DFT results

crystal; space group; system; theory; remark; result
amorphous InGaZnO4 of low density (5.53 g/cm³); -; "O atom (bonded to 2 In, 1 Ga and 1 Zn; 3.94 Å from the defect) at an O vacancy holding two H (charge +2; as one H on metal and a hydroxyl; the missing O was bonded to 2 In and 1 Zn; nearest metals In at 2.1 Å, In at 2.1 Å, Zn at 2.6 Å, Zn at 3.6 Å and Zn at 3.6 Å)"; LAK on r2SCAN geometries; "such values missed their lab check; a learned potential made the glass; the sign means little, as η is near 1"; quadrupole coupling C_Q of ¹⁷O -2.32 MHz
bare RuAl(110); -; C atom (bonded to 2 O and C, and to Ru of the surface) of intact adsorbed EtCOOH, coverage 1.00 per nm²; RPBE ΔSCF on r2SCAN+rVV10 geometries; not checked against measurements; core-level C 1s binding-energy shift (relative to C bonded to 2 O and C in gaseous EtCOOH, after adding the adsorbate-free surface's work function) -3.48 eV
amorphous indium gallium zinc oxide (In:Ga:Zn = 5:1:3 in atomic ratio) with interstitial oxygen; -; at a site where it rests at charge 0 as a peroxide ion, with O bonded to Ga at 1.92 Å, In at 2.46 Å, In at 2.61 Å, and O bonded to Zn at 2.11 Å, In at 2.15 Å; DD-PBE0; "a learned potential made the glass; not checked against measurements, and a related check on crystals missed; one site in one model"; "transition level below conduction band (0/-2) 1.08 eV; transition level above valence band (0/-2) 1.71 eV"
Zn at the Ru/TiN coincidence phase boundary, (0001) plane of Ru against the N-terminated (111) plane of TiN; -; site of lowest segregation energy, one solute atom per 1.01 nm², near-coincidence match of 16:13 surface cells, in-plane rotation 13.9°, misfit accommodated by straining TiN 0.3% and 0.3%; r²SCAN; an idealized interface, with no sites tried inside the TiN; "shortest Zn-N distance from the solute 2.29 Å; shortest Zn-Ru distance from the solute 2.64 Å; shortest Zn-Ti distance from the solute 3.04 Å; Bader charge of the Zn solute 0.64 e; Voronoi volume of the Zn solute 13.0 Å³"
the aqueous cleavage of the Si-Si bond of Si(SiH3)3-SiH3 (a cluster model of silicon) by HF; -; 3 further explicit waters, etchant at 1 mol/L, associative path; LC-ωPBE-D3(BJ)/SMD//B3LYP-D4; this method missed its lab check; "Gibbs energy of the reactant complex relative to the separated reactants (25 °C) 31.9 kJ/mol; Gibbs energy of the first transition state relative to the separated reactants (Si-F forms, 25 °C) 132.1 kJ/mol; Gibbs energy of the intermediate relative to the separated reactants (adduct, 25 °C) 117.1 kJ/mol; Gibbs energy of the second transition state relative to the separated reactants (Si-Si breaks and 2 H transfers, 25 °C) 156.8 kJ/mol; Gibbs energy of the product complex relative to the separated reactants (25 °C) -9.5 kJ/mol"
N_Se in free-standing monolayer GaSe; -; -; HSE; "a lower bound, as the guest's own compounds aren't counted; not checked against measurements"; "formation energy when neutral (Ga-rich, with N from N2 gas) 1.21 eV; formation energy when neutral (Se-rich, with N from N2 gas) 2.63 eV"
short-circuited Al(001)/PbZr0.5Ti0.5O3(001)/Al(001) capacitor with a tetragonal P4mm film; -; 17 cation planes thick, ending in (Zr,Ti)O2, ordered alloy, fcc Al strained to fit the film, abrupt single-domain model, at the interface that the polarization points away from; r2SCAN+rVV10; not checked against measurements; "distance from the film's outermost cations to the electrode's first plane 2.32 Å; buckling of the electrode's first plane 0.00 Å; Bader charge of the nearer half of the electrode 6.44 e/nm²; mean Bader charge of the film's outermost O -1.47 e; greatest height of the film's O beyond its outermost cations 0.47 Å"
Ti(HF)NF2* fragmentation step giving TiNF2* + HF* on a TiN(100) slab with an N/Ti mixed termination; -; -; rev-vdW-DF2; "this method missed its lab check; a bond is so stretched that an adsorbate may be little more than its pieces; freeing the products takes more than this barrier; a reactant or product has no intact minimum"; activation barrier from the adsorbed reactant 0.18 eV
amorphous HfO2 with 6.7×10¹⁴ OH/cm²; -; "reaction Hf(NMe2)4 → HfC8H24N4(H)* (in which the surface's O-H bond parts, with what it took from the surface in brackets; Hf(NMe2)4 = tetrakis(dimethylamido)hafnium) at a full inhibitor layer of pivalic acid (bound by tBuCOOH + OH* → C5H9O2* + H2O; 3.3 per nm²), less one molecule per cell,, supercell area 1.19 nm², p_gas = 10 Pa"; transition-state theory on ωB97M-V//r2SCAN+rVV10; "not checked against measurements; a product has no bond to the surface, and might desorb; an unconfirmed saddle; one patch of a glass that a learned potential made; the product can fall back, so it assumes a further step that takes 1 s; with estimated vibrations"; "log10 of the net rate per site in s⁻¹, ignoring competing reactions (150 °C) -14.4; log10 of the net rate per site in s⁻¹, ignoring competing reactions (250 °C) -15.6; log10 of the net rate per site in s⁻¹, ignoring competing reactions (350 °C) -16.5"
Cu3Al; No. 59; Al-rich by 0.2 at.%, lattice parameter a smaller than b; RPBE + dilute-defect thermodynamics; "the same calculation in r2SCAN missed its lab check on diffusion in compounds; a lower path may exist"; "effective activation energy at 300 °C of diffusion by the Al antisite-vacancy pair, formation plus migration (along c) 1.58 eV; effective activation energy at 300 °C of diffusion by the Cu antisite-vacancy pair, formation plus migration (along c) 2.77 eV; effective activation energy at 300 °C of diffusion by the divacancy, formation plus migration (along c) 3.03 eV"
amorphous In-Ga-Zn oxide (In:Ga:Zn = 2:1:1); -; "O atom (bonded to 1 In, 1 Ga and 2 Zn; 3.28 Å from the defect) at an O vacancy (charge 0; the missing O was bonded to 1 In and 2 Ga; nearest metals In at 1.5 Å, Ga at 1.7 Å, Ga at 2.8 Å, Zn at 3.2 Å and Zn at 3.3 Å)"; r²SCAN; "such values missed their lab check; a learned potential made the glass"; "quadrupole coupling C_Q of ¹⁷O 2.67 MHz; field-gradient asymmetry η 0.37"
reaction HfFCl3(g) + e⁻ → HfCl3(g) + F⁻(g); -; -; CCSD(T)//ωB97X-D3(BJ); not checked against measurements; thermochemical threshold energy at 0 K 3.52 eV
the reaction MoO2Cl2* + H* → MoO2Cl* + HCl* on Si-terminated tetragonal MoSi2(112) precovered with 7.3 H per nm²; -; 1.24 nm² cell; r2SCAN+rVV10//rev-vdW-DF2; "the same calculation in rev-vdW-DF2 missed its lab check on clean surfaces' barriers; the surface itself rearranges; the layer rearranges into a higher form than its reference, and a lower one may exist; an adsorbed state may be short-lived; it may split as it lands; the barrier may be far too high, as the path may not begin at the reactant's lowest pose"; activation barrier from the separately adsorbed reactants 2.64 eV
LaF3 (bulk); P-3c1; etch reaction LaF3(s) + DME(g) → LaF3(DME)(g) (DME = 1,2-dimethoxyethane); RPBE//r2SCAN+rVV10; only r2SCAN+rVV10 has a lab check's verdict; overall reaction energy per atom removed 1.51 eV
Zn(C2H5)* + H* → Zn* + C2H6* on the W(110) surface; -; -; harmonic transition-state theory on rev-vdW-DF2; "this method missed its lab check on barriers; a lower path, on which other bonds change too, may exist"; "log10 of the forward rate constant in s⁻¹ (200 °C, per site at unit coverages) -2.3; log10 of the forward rate constant in s⁻¹ (300 °C, per site at unit coverages) 0.4; log10 of the forward rate constant in s⁻¹ (400 °C, per site at unit coverages) 2.3; log10 of the backward rate constant in s⁻¹ (300 °C, per site at unit coverages) 1.2"
H-covered GaN(0001), with one In atom in the nearest like top site that isn't bonded to the site; -; reaction H* + H* → H2(g) (recombinative desorption) at two neighbouring top atoms (Ga-H and Ga-H), three-quarters of the surface atoms H-terminated, A = 1.05 nm² per cell; RPBE//r2SCAN+rVV10; "not checked against measurements; a state may be no true minimum"; "reaction energy (to the adsorbed products, before desorption) 2.04 eV; desorption energy of the gaseous product -0.07 eV"
beta-Si3N4; -; Si_i, μ_tot(q = -3) = 1 μB, μ_tot(q = -4) = 0 μB, q = -4 in a metastable atomic configuration; HISS; "an unsure charge correction; such barriers missed their lab check, and real ones can be far lower"; "classical capture barrier from the configuration-coordinate curves (electron capture at charge -3) 0.03 eV; Marcus capture barrier (electron capture at charge -3) 0.03 eV"
gaseous GeCl3(NEt2)⁺; -; doublet, cation of: trichloro(diethylamino)germane; ωB97X-D3(BJ); the ion is at best metastable; "Ge-Cl distance (center to ligand) 2.087 Å; Ge-N distance 1.929 Å; smallest Cl-Ge-Cl angle 113 degrees; largest Cl-Ge-Cl angle 114 degrees; smallest Cl-Ge-N angle 103 degrees; largest Cl-Ge-N angle 107 degrees"
LiRhAl2; No. 225; relaxed using the r2SCAN functional; GGA-PBEsol; -; mean Fermi velocity 8.76 ×10⁵ m/s
gas-phase dissociative electron attachment e⁻ + ZnEt(SiMe3) → Zn(SiMe3) + C2H5⁻; -; -; PBE0-D3(BJ)//ωB97X-D3(BJ); not checked against measurements; thermochemical threshold energy at 0 K 2.93 eV
gas-phase reaction SiH3Br → SiH3 + Br; -; -; a collision-limit estimate on ωB97M(2)//PBE0-D3(BJ); not checked against measurements; "log10 of an upper bound on the high-pressure rate constant in s⁻¹ (200 °C) -26.0; log10 of an upper bound on the high-pressure rate constant in s⁻¹ (300 °C) -18.5; log10 of an upper bound on the high-pressure rate constant in s⁻¹ (400 °C) -13.3"
a 5-layer stack of BN in Ab Ba Cb Bc Cb stacking; -; sites lettered from the bottom, anions in capitals; HSE06 on r2SCAN+rVV10 geometries; not checked against measurements; "conduction band minimum relative to the vacuum above (at M) -1.098 eV; share of the conduction band minimum on layer 1 from the bottom 23 %; share of the conduction band minimum on layer 2 from the bottom 38 %; share of the conduction band minimum on layer 3 from the bottom 26 %; share of the conduction band minimum on layer 4 from the bottom 11 %; share of the conduction band minimum on layer 5 from the bottom 2 %"
Ta(NH)Br5_ad on N-term. ε-TaN(10-11); -; -; RPBE//rev-vdW-DF2; "the same calculation in rev-vdW-DF2 missed its lab check; some starts fell apart, so it may be short-lived"; formation energy (against Ta(s), HBr(g), NH3(g) and H2(g)) -5.94 eV
amorphous 1:4:1 indium-gallium-zinc oxide; -; "In atom (neighbours O at 2.09, 2.09, 2.12, 2.21 and 2.30 Å; nearest metal Ga at 3.11 Å; 4.92 Å from the defect) at an O vacancy (charge +1; the missing O was bonded to 3 Ga and 1 Zn; nearest metals Ga at 1.7 Å, Ga at 2.0 Å, Ga at 2.4 Å, Zn at 2.6 Å and Ga at 3.6 Å)"; r²SCAN; "a learned potential made the glass; this form is never the stable one in HSE06"; "net s spin on the atom (in its PAW sphere) 0.005 electrons; net p spin on the atom (in its PAW sphere) 0.002 electrons; net d spin on the atom (in its PAW sphere) 0.000 electrons"
amorphous Al2O3 with 7.2×10¹⁴ OH/cm²; -; "reaction O-H* + MoCl5 → O-MoCl4* + HCl at a full inhibitor layer of butylsilane (bound by SiH3(nBu) + H* → SiC4H11* + H2; 2.7 per nm²), cell footprint 1.11 nm²"; r2SCAN+rVV10; "not checked against measurements; an unconfirmed saddle; one patch of a glass that a learned potential made; the slab has a lower form"; "transition-state energy (relative to the separated reactants) 0.21 eV; activation barrier (from the adsorbed state) 1.27 eV; shift of the transition-state energy by the inhibitor (inhibited less uninhibited surface, each at its best site) 1.53 eV"
V_O near the a-Al2O3/β-Ga2O3(-201) interface; -; d_int = 1.1 Å (in a-Al2O3, from interface #1); TASK; "one site in one model; a metastable level in HSE06; a lower structure may be missing; the same calculation in HSE06 missed its lab check"; transition level above valence band of β-Ga2O3 (+2/+1) 3.33 eV
siloxane-bridged (0001) surface of α-quartz SiO2, initially bare, after substitution of 2 F for each of 4.9 O atoms per nm²; -; reaction O(surface) + 2 HF(g) → 2 F(surface) + H2O(g), simulation cell with a 1.44 nm² cross-section parallel to the surface; HSE06//r2SCAN+rVV10; "not checked against measurements; a rebuilt layer, which a real surface needn't reach"; "mean reaction energy (from zero up to this coverage) -1.46 eV; mean reaction energy (from 3.5 per nm² up to this coverage) -1.48 eV"
cuprite (Cu2O); -; W_i; HSE; this charge state isn't settled; "distance from the W atom to its nearest neighbour, O (charge +1) 1.84 Å; distance from the W atom to its nearest neighbour, O (charge 0) 1.81 Å"
YAG (Y3Al5O12); -; Mg_i; HSE; "a lower state may be missing; this method missed its lab check on levels"; "zero phonon line (hole capture at charge +1) 5.63 eV; relaxation energy (hole capture at charge +1) 0.96 eV; mean phonon energy (hole capture at charge +1) 61 meV; lower bound on the Huang Rhys factor (hole capture at charge +1) 15.6; classical barrier to nonradiative capture (hole capture at charge +1) 5.73 eV; emission peak if radiative (hole capture at charge +1) 4.68 eV"
single Sb atom on freestanding pristine monolayer WS2 in the 1H phase; -; adsorption geometry, 81-atom sheet under periodic boundary conditions; HSE06+rVV10 on r2SCAN+rVV10 geometries; -; "highest filled level relative to the vacuum (on the atom's side) -5.77 eV; lowest empty level relative to the vacuum (on the atom's side) -3.81 eV"
gas-phase ion-pair formation e⁻ + MoOCl(OiPr) → MoO(OiPr)⁺ + Cl⁻ + e⁻; -; -; ωB97M-V//ωB97X-D3(BJ); not checked against measurements; thermochemical threshold energy at 0 K 8.24 eV
Co(CH3CH(CH3)NC(CH3)NC(CH3)CH3)(iPr-amd) adsorbed on Co/Si-terminated CoSi(100); -; iPr-amd: N,N'-diisopropylacetamidinate; r2SCAN+rVV10//rev-vdW-DF2; "the same calculation in rev-vdW-DF2 missed its lab check; some starts fell apart, so it may be short-lived; the slab's lower magnetic state isn't used"; formation energy (against Co(s), CH4(g), NH3(g) and H2(g)) 13.31 eV